First-principles data

N1 Ta2 (space group P-31m), helium trapped by the tantalum vacancy, He next to 3 N
functional: r²SCAN+rVV10 on rescaled r²SCAN geometries
remark: not checked against measurements
binding energy E_b between the vacancy and the He interstitial (zero-point vibrations omitted, positive if binding is favourable): 3.74 eV
vacancy trap binding energy for the helium interstitial (attraction positive, r2SCAN ZPVE included): 3.75 eV

Co (space group Fm-3m), He at a vacancy trap site, ferromagnetic, He next to 12 Co
functional: r²SCAN on rescaled RPBE geometries
remark: not checked against measurements; this functional tends to overestimate metals' moments
binding energy E_b between the vacancy and the He interstitial (zero-point vibrations omitted, positive if binding is favourable): 2.96 eV
vacancy trapping energy of interstitial helium (ZPE from RPBE, positive if trapping is favorable): 2.97 eV

RhSi (space group Pnma), He trapped at a vacancy of Si, He next to 4 Rh
functional: r²SCAN+rVV10 on rescaled r²SCAN geometries
remark: not checked against measurements
binding energy E_b between the vacancy and the He interstitial (zero-point vibrations omitted, positive if binding is favourable): 2.49 eV
vacancy trap binding energy for the helium interstitial (attraction positive, r2SCAN ZPVE included): 2.55 eV

Al3 Nb1 (space group I4/mmm), helium trapped by the aluminum vacancy, the lowest of the inequivalent Al sites, He next to 4 Nb and 8 Al
functional: PBEsol on rescaled r²SCAN geometries
remark: not checked against measurements
binding energy E_b between the vacancy and the He interstitial (zero-point vibrations omitted, positive if binding is favourable): 2.18 eV
vacancy trap binding energy for the helium interstitial (attraction positive, r2SCAN ZPVE included): 2.22 eV